First-principles data

With transition-state theory on r2SCAN+rVV10, we obtain for the reaction N-H* + Ru(EtCp)2 → N-Ru(EtCp)* + EtCpH (Ru(EtCp)2 = bis(ethylcyclopentadienyl)ruthenium) at a full inhibitor layer of 1,2,4-triazole (bound by triazole + NH2* → C2H2N3* + NH3; 3.4 per nm²) on a-Si3N4 with an areal density of 4.3 per nm² for NH2 and 4.3 per nm² for NH (1.16 nm² surface unit cell, gas-phase pressure of 10 Pa) (remark: not checked against measurements; its edge-sharing tetrahedra may be unusually reactive; one patch of a glass that a learned potential made; the slab has a lower form; with estimated vibrations) an Arrhenius activation energy at 250 °C, relative to the adsorbed state of 3.10 eV, a lg(A/s⁻¹) for the forward reaction of the adsorbed reactant, T = 250 °C of 12.9, a decadic logarithm of the rate coefficient in s⁻¹ for reaction out of the adsorbed state at 250 °C of -16.9, a common logarithm of the rate coefficient for the reverse process (per second) at 250 °C of 2.7, an Ea,des of the gaseous product at 250 °C (Arrhenius) of 0.81 eV and a log10 A (s⁻¹) for desorption of the gaseous product at 250 °C of 18.4.

Calculations on the N(O) defect in quartz (silica) (space group P3_221, trigonal) (charge 0, spin 1/2, about C1 symmetry, nucleus: O with 2 Si at 1.61 to 1.62 Å, 2.67 Å from the atom with the most spin) with PBEsol on HSE06 geometries yield a ¹⁷O A_iso of -0.82 MHz, an anisotropic ¹⁷O hyperfine coupling constant b (A∥ = a + 2b) of -5.37 MHz, a quadrupolar coupling constant χ of oxygen-17 of -4.82 MHz and a spin-up minus spin-down electron count in the atom's Voronoi cell of 0.030 electrons.